Formula & Symmetry & System & Method & Remark & Result \\
\hline
HBr adsorbed on the β-Si3N4(0001) surface bearing 6.0 F and 6.0 NH groups per nm² & - & coverage 0.67 per nm², intact & RPBE-D3//r2SCAN+rVV10 & not checked against measurements & energy of adsorption, negative when adsorption is favorable -0.23 eV \\
ZrO2 (polar orthorhombic Pca2₁) doped with Cd on 6.25% of the cation sublattice and charge-balanced by vacancies on 3.12% of O sites & - & stress-free, one quasi-random Zr30Cd2O62 cell, uniform polarization reversal through the tetragonal structure & HSE06 on r2SCAN+rVV10 geometries & - & calculated electronic band gap (at the transition state) 4.90 eV \\
CH2C(CH2)NC(CH2)N* → CH2C(CH2)N* + CH2CN* on Ni-terminated δ-Ni2Si(100) (lattice parameters b < a < c) & - & - & rev-vdW-DF2 & not checked against measurements & reaction energy relative to isolated adsorbed species, without coadsorbate interactions -0.51 eV \\
H/Si(111) at a coverage of one H on every top-layer Si atom & - & etch step (*Si)GeH3 + H(g) → *Si• + GeH4(g) (H• breaking the last Ge-Si back bond, from the Ge side), 1.15 nm² cell & RPBE//r2SCAN+rVV10 & r2SCAN+rVV10 missed its lab check on barriers; no saddle was found; semilocal DFT tends to lower or remove radicals' barriers & overall activation energy (maximum energy rise from any state to any later state, desorption included) 0.07 eV \\
Cu3SbS4 & Pmn2_1, No. 31 & r2SCAN structure, axes c < b < a & GGA-PBEsol & its Fermi surface is small, so slight doping could change this greatly; it has a gap, or nearly one, in some functional, so may be no metal & G/A (ballistic) across (001) 0.0261 ×10¹⁵ S/m²; G/A (ballistic) across (100) 0.0382 ×10¹⁵ S/m²; G/A (ballistic) across (010) 0.0276 ×10¹⁵ S/m²; G/A (ballistic) across (110) 0.0322 ×10¹⁵ S/m²; G/A (ballistic) across (101) 0.0308 ×10¹⁵ S/m²; G/A (ballistic) across (011) 0.0263 ×10¹⁵ S/m² \\
uncovered Mo(110) surface & - & etch step HBr(g) → Br (on 3 Mo) + H (on 3 Mo) (HBr breaking its H-Br bond), 1.12 nm² cell & rev-vdW-DF2//r2SCAN+rVV10 & not checked against measurements & product energy with respect to the separated reactants -2.62 eV \\
MFM capacitor at 0 V (ferroelectric: tetragonal P4mm BaTiO3 (001), both electrodes: Pt (001)) & - & 16 cation planes thick, ending in TiO2 below and BaO above, fcc Pt strained to fit the film, abrupt single-domain model, polarized toward the top interface, reached by spontaneous reversal from the opposite polarity, planes counted from the interface that the polarization points away from & r2SCAN+rVV10 & not checked against measurements & average cation charge from Bader analysis in cation layer 13 2.28 e; average cation charge from Bader analysis in cation layer 14 1.57 e; average cation charge from Bader analysis in cation layer 15 2.27 e; average cation charge from Bader analysis in cation layer 16 1.54 e \\
N dangling bond (backed by two Si) with added H near the interface of SiO2 on Si3N4 & - & 2.9 Å into the amorphous Si3N4 from interface 2 & HSE & one site in one model; shallow levels aren't counted; a lower structure may be missing & charge state stable throughout the band gap of amorphous Si3N4 0.00 e \\
N on O's site in amorphous In-Ga-Zn oxide (In:Ga:Zn = 2:1:3) & - & at an O site originally bonded to Ga at 1.86 Å, Zn at 1.99 Å, Zn at 2.07 Å, In at 2.24 Å & HSE & a learned potential made the glass; not checked against measurements, and a related check on crystals missed; a single hole may be bound too weakly; one site in one model & effective correlation energy U_eff -0.59 eV \\
a-In–Ga–Zn–O with cation ratio In:Ga:Zn = 1:1:4 & - & Ga atom (bonded to 4 O; 3.79 Å from the defect) at interstitial H (charge -1; as H on metal; nearest metals Zn at 1.7 Å, Zn at 1.8 Å, Zn at 2.4 Å, Zn at 2.6 Å and Zn at 2.6 Å) & HSE06 on r2SCAN geometries & such values missed their lab check; a learned potential made the glass; usually not the lowest form at this charge & ⁷¹Ga quadrupolar coupling constant C_Q 11.9 MHz \\
Si2H6 adsorbed on hydroxylated bixbyite Y2O3(111), with 3.1 bridging OH per nm² & - & coverage 0.52 per nm², intact & RPBE-D3//r2SCAN+rVV10 & not checked against measurements & energy of adsorption, negative when adsorption is favorable -0.74 eV \\
amorphous InGaZnO4 with a low mass density of 5.53 g cm⁻³ & - & 24 Zn atoms, defect-free, quenched sample 1 & r2SCAN with semicore states & such values missed their lab check; a learned potential made the glass & avg. ⁶⁷Zn QCC magnitude (C_Q, all sites) 22.1 MHz; mean absolute ⁶⁷Zn C_Q of the 20 ZnO4 sites 22.6 MHz; mean absolute ⁶⁷Zn C_Q of the 4 ZnO5 sites 20.0 MHz \\
amorphous SiOCN with 11% H (modelled as Si40O40N18C10H14) & - & one CH4 molecule, at one cell's bottleneck, in a ring of 9 Si, 6 N and 3 O atoms, centred 1.74 Å from the nearest atom of the undisturbed glass, closest contact H to H 1.84 Å & transition-state theory on r2SCAN+rVV10 & not checked against measurements; the glass is a bond-switching model; may hold only below about 10^5 Pa; uncertain by an order of magnitude or more; a real film may be far more permeable & log10 permeability coefficient (mol m⁻¹ s⁻¹ Pa⁻¹) for that cell at 25 °C, dilute gas -38.1 \\
HMe-amd adsorbed on Si-terminated CoSi2(111) & - & HMe-amd: N,N'-dimethylacetamidine & optB88-vdW//rev-vdW-DF2 & the same calculation in rev-vdW-DF2 missed its lab check & E_ad (negative = bound) -1.56 eV; energy of formation from CH4(g), NH3(g) and H2(g) 2.93 eV \\
amorphous SiO2 surface with an OH density of 4.1 nm⁻² & - & reaction [C2H3O2]* + MoCl5 → Cl* + [C2H3O2]MoCl4 at a full inhibitor layer of acetic acid (bound by AcOH + OH* → C2H3O2* + H2O; 3.4 per nm²), less one molecule per cell,, 1.45 nm² cell & optB88-vdW//r2SCAN+rVV10 & not checked against measurements; an unconfirmed saddle; one patch of a glass that a learned potential made; the slab has a lower form & saddle-point energy relative to the isolated reactants 0.37 eV; energy barrier with respect to the adsorbed state 1.52 eV \\
vacuum-separated ZrO2 (111) slab containing 2 cation planes and constructed from the non-centrosymmetric orthorhombic structure (space group Pca2_1) & - & polar axis c, with 1 × (OH⁻ added on the positive face and H⁺ added on the negative face) per 46 Å² cell & r2SCAN on r2SCAN+rVV10 geometries & not checked against measurements & γ_surf (mean of both faces, relative to the crystal and free H2O at 0 K) 0.96 J/m^2; ΔE vs. bulk m-phase (P21/c) and free H2O at 0 K 738.0 meV per cation; bulk energy of the parent phase with respect to monoclinic P21/c bulk 50.0 meV per cation; adsorption energy ΔE_ads of H2O on the bare slab, normalized per pair of surface charges added (negative if stabilizing) -1.522 eV \\